* HgBiO2 (P63/mmc, No. 194): SevenNet-l3i5 (machine-learned potential) lowest optical phonon at the zone centre (negative if imaginary) -151.2 cm⁻¹
* NaLiNb2O6 (R32, No. 155): PBEsol density 4.611 g/cm³, mean distance to the nearest neighbour 2.017 Å, lattice constant a 5.347 Å, lattice constant c 13.61 Å, mean distance from the Na site to its 12 nearest neighbours 2.738 Å